First-principles data

* orthorhombic LuAlB4 in Pbam, orthorhombic: r2SCAN meta-GGA magnetic moment 0.00 μ_B/atom
* rhombohedral ScNbN2 in R-3m, rhombohedral: r2SCAN meta-GGA magnetic moment 0.00 μ_B/atom
* tetragonal KClF2 in P4/mmm, tetragonal: HSE06 hybrid DFT magnetic moment 0.00 μ_B/atom
* tetragonal CsTi2Bi2N in P4/mmm, tetragonal: r2SCAN+rVV10 magnetic moment 0.00 μ_B/atom
* hexagonal Zr3N2S in P6_3/mmc, hexagonal: r2SCAN+rVV10 magnetic moment 0.00 μ_B/atom
* rhombohedral Sr2Mg14Ga3 in R-3m, rhombohedral: DFT (PBEsol) magnetic moment 0.00 μ_B/atom
* monoclinic disilver oxalate in P2_1/c, monoclinic: r2SCAN+D4 magnetic moment 0.00 μ_B/atom
* SbBr3 in R3c: r2SCAN+D3 magnetic moment 0.00 μ_B/atom
* Zr2Ge2SbTe in P4/nmm: r2SCAN meta-GGA magnetic moment 0.00 μ_B/atom
* rhombohedral ordered In0.25Ga0.75 in R-3m, rhombohedral: r2SCAN meta-GGA magnetic moment 0.00 μ_B/atom
* tetragonal LiMoSi in P4/nmm, tetragonal: DFT (PBEsol) magnetic moment 0.00 μ_B/atom
* ZrMnSi in Pnma: r2SCAN meta-GGA magnetic moment 0.00 μ_B/atom